First-principles data

| compound | case | functional | remark | thermochemical onset at 0 K [eV] |
|---|---|---|---|---|
| gas-phase dissociative ionization e⁻ + Hf(NH2)3(NMe2) → Hf(NH2)2(NMe2) + NH2⁺ + 2 e⁻ | - | B2GP-PLYP-D3(BJ)//ωB97X-D3(BJ) | not checked against measurements | 15.66 |
| gas-phase dissociative ionization e⁻ + Me2O → OCH3 + CH3⁺ + 2 e⁻ | parent molecule: dimethyl ether | ωB97M-V//ωB97X-D3(BJ) | - | 13.22 |
| ion-pair production in the gas phase (e + ZrClBr3 → ZrBr3⁺ + Cl⁻ + e) | - | r²SCAN-D4//ωB97X-D3(BJ) | not checked against measurements | 8.94 |
| gas-phase dissociative electron attachment e⁻ + SbH2Me → SbHMe + H⁻ | - | ωB97M-V//ωB97X-D3(BJ) | not checked against measurements | 2.02 |
| ion-pair production in the gas phase (e + NBr3 → NBr2⁺ + Br⁻ + e) | - | r²SCAN-D4//ωB97X-D3(BJ) | not checked against measurements | 7.27 |
| gas-phase ion-pair formation e⁻ + PO(OMe) → P(OMe)⁺ + O⁻ + e⁻ | - | ωB97M-V//ωB97X-D3(BJ) | not checked against measurements | 13.56 |
| gas-phase ion-pair formation e⁻ + MnMe(CO) → Mn(CO)⁺ + CH3⁻ + e⁻ | - | PBE0-D3(BJ)//ωB97X-D3(BJ) | not checked against measurements; a structure keeps a stray imaginary mode | 9.12 |
| gas-phase dissociative electron attachment e⁻ + nBuNH2 → nBu⁻ + NH2 | parent molecule: butylamine | PBE0-D3(BJ)//ωB97X-D3(BJ) | not checked against measurements | 3.67 |
| gas-phase DEA channel AlCl3(NH3) + e⁻ → AlCl3⁻ + NH3 | - | B2GP-PLYP-D3(BJ)//ωB97X-D3(BJ) | not checked against measurements | 0.26 |
| ion-pair production in the gas phase (e + WO2Br2 → WOBr2⁺ + O⁻ + e) | - | B2GP-PLYP-D3(BJ)//ωB97X-D3(BJ) | not checked against measurements | 14.25 |
| gas-phase dissociative electron attachment e⁻ + InH(OMe) → InH + OCH3⁻ | - | B2GP-PLYP-D3(BJ)//ωB97X-D3(BJ) | not checked against measurements | 0.33 |
| gas-phase dissociative ionization e⁻ + AlMe(CF3) → AlMe + CF3⁺ + 2 e⁻ | - | ωB97M-V//ωB97X-D3(BJ) | not checked against measurements | 10.72 |
| EI fragmentation TiF2(NH3) + e⁻ → [NH3]⁺ + TiF2 + 2e⁻ (gas phase) | - | PBE0-D3(BJ)//ωB97X-D3(BJ) | not checked against measurements | 11.25 |
| gas-phase dissociative electron attachment e⁻ + GeH3Et → GeH2Et + H⁻ | - | PBE0-D3(BJ)//ωB97X-D3(BJ) | not checked against measurements | 2.87 |
| gas-phase dissociative ionization e⁻ + Si(CH2Ph)Cl3 → Si(CH2Ph)Cl2⁺ (rearranged) + Cl + 2 e⁻ | - | r²SCAN-D4//ωB97X-D3(BJ) | not checked against measurements | 11.45 |
| EI fragmentation La(SH)3 + e⁻ → [SH]⁺ + La(SH)2 + 2e⁻ (gas phase) | - | r²SCAN-D4//ωB97X-D3(BJ) | not checked against measurements | 14.34 |
| gas-phase DI channel e⁻ + CBrI → 2e⁻ + CI⁺ + Br | - | CCSD(T)//ωB97X-D3(BJ) | - | 11.05 |
| gas-phase ion-pair formation e⁻ + HfEtCl3 → HfCl3⁻ + C2H5⁺ + e⁻ | - | CCSD(T)//ωB97X-D3(BJ) | not checked against measurements | 9.80 |
| the gas-phase dissociative ionization e⁻ + GeF4(NH3) → GeF3(NH3)⁺ + F + 2 e⁻ | - | B2GP-PLYP-D3(BJ)//ωB97X-D3(BJ) | not checked against measurements | 12.25 |
| process e⁻ + C2F5I → CF2ICF2⁻ + F (DEA, gas phase, product anion as loosely associated fragments) | parent molecule: pentafluoroiodoethane | B2GP-PLYP-D3(BJ)//ωB97X-D3(BJ) | not checked against measurements | 2.06 |
| the gas-phase dissociative ionization e⁻ + GeCl2(NMe3) → GeCl(NMe3) + Cl⁺ + 2 e⁻ | - | ωB97M-V//ωB97X-D3(BJ) | not checked against measurements | 17.19 |
| the gas-phase dissociative electron attachment e⁻ + Hf(CH2Ph)Cl3 → HfCl3⁻ + CH2Ph | - | ωB97M-V//ωB97X-D3(BJ) | not checked against measurements | 1.71 |
| gas-phase dissociative ionization e⁻ + GaCl2(OPh) → GaCl(OPh) + Cl⁺ + 2 e⁻ | - | ωB97M-V//ωB97X-D3(BJ) | not checked against measurements | 17.14 |
| gas-phase reaction of Y(OH) with a free electron to produce Y and the OH⁻ anion | - | r²SCAN-D4//ωB97X-D3(BJ) | not checked against measurements; an atom's spin-orbit lowering may be too small | 3.67 |
| gas-phase electron-impact dissociative ionization B(PH3) + e⁻ → PH3⁺ + B + 2e⁻ | - | PBE0-D3(BJ)//ωB97X-D3(BJ) | not checked against measurements; a ground state's spin is unsure | 10.42 |
| ion-pair production in the gas phase (e + OsBr4 → OsBr3⁺ + Br⁻ + e) | - | B2GP-PLYP-D3(BJ)//ωB97X-D3(BJ) | not checked against measurements; a ground state's spin is unsure | 7.79 |
| electron-attachment-induced cleavage of vapor-phase SiF2Br2 into neutral SiF2Br and the atomic bromine anion | - | B2GP-PLYP-D3(BJ)//ωB97X-D3(BJ) | not checked against measurements | 0.79 |
| gas-phase dissociative electron attachment e⁻ + Hf(OMe)4(NCMe) → Hf(OMe)4⁻ + MeCN | NCMe: acetonitrile | PBE0-D3(BJ)//ωB97X-D3(BJ) | not checked against measurements | 0.98 |
| the gas-phase dissociative electron attachment e⁻ + GaCl2(dmp) → GaCl(dmp)⁻ + Cl | dmp: 3-dimethylaminopropyl | PBE0-D3(BJ)//ωB97X-D3(BJ) | not checked against measurements | 3.40 |
| gas-phase dissociative ionization e⁻ + TiCl3(OSiMe3) → TiCl2(OSiMe3)⁺ (rearranged) + Cl + 2 e⁻ | - | ωB97M-V//ωB97X-D3(BJ) | not checked against measurements | 11.55 |
| electron-attachment-induced cleavage of vapor-phase HfOCl into neutral HfCl and the atomic oxygen anion | - | CCSD(T)//ωB97X-D3(BJ) | not checked against measurements | 6.06 |
| electron-attachment-induced cleavage of vapor-phase MoF4(OH) into neutral MoF3(OH) and the atomic fluorine anion | - | ωB97M-V//ωB97X-D3(BJ) | not checked against measurements | 0.91 |